Computed values

DFT (r2SCAN) predicts that interstitial Na in monoclinic Dy2O3 (space group C2/m) (remark: may include the filling of a band) has a binding energy for single-Na insertion of -3.05 eV and an insertion voltage for a single Na atom of -3.05 V.
DFT (r2SCAN) predicts that a sodium interstitial (Naᵢ) in Sc₂O₃ (space group R-3c, rhombohedral) (remark: may include the filling of a band) has a binding energy for single-Na insertion of -2.69 eV and an insertion voltage for a single Na atom of -2.69 V.
DFT (r2SCAN) predicts that a sodium interstitial (Naᵢ) in Gd₃Y₁₃O₂₄ (space group P1, triclinic) has a binding energy for single-Na insertion of -2.57 eV, an insertion voltage for a single Na atom of -2.57 V, a volume change on inserting one Na atom of 7.2 Å3 and a Na-induced change in net cell magnetic moment (one atom added) of -1 μ_B.